Calculated properties

- La2O2Se (P-3m1, no. 164), (01-11) surface plane, terminated by O over La, from the bulk band edges: r2SCAN electron affinity χ 2.16 eV
- RuBa2O2Se2 (C2/m, no. 12), (20-1) surface plane, terminated by Ba over O, from the bulk band edges: r2SCAN electron affinity χ 2.00 eV
- CdMg2O3 (P-3m1, no. 164), (10-11) surface plane, terminated by a half-occupied layer of Cd over O, from the bulk band edges: r2SCAN electron affinity χ 2.37 eV
- TaY2LaO7 (Cmcm, no. 63), (110) surface plane, terminated by a half-occupied layer of O over 3 O, from the bulk band edges: HSE06 electron affinity χ 2.60 eV
- MoK2O4 (C2/m, no. 12), (20-1) surface plane, terminated by K over O, from the bulk band edges: r2SCAN electron affinity χ 0.31 eV
- Al4SbAs3 (P-43m, no. 215), (100) surface plane, terminated by a half-occupied layer of Al over SbAs, from the bulk band edges: r2SCAN+rVV10 electron affinity χ 4.25 eV
- half-Heusler AlLiSi, (311) surface plane, terminated by a half-occupied layer of Li over Si, from the bulk band edges: HSE06 electron affinity χ 3.86 eV
- ZnMgS2 (Pmc21, no. 26), (010) surface plane, terminated by ZnS over MgS, from the bulk band edges: HSE06 electron affinity χ 3.47 eV